DFT results

| Crystal | Space group | Theory | Lowest optical phonon at the zone centre (negative if imaginary) [cm⁻¹] |
|---|---|---|---|
| orthorhombic HfTi3V2N6 | Pmm2 | MACE-MPA-0 (machine-learned potential) | -39.98 |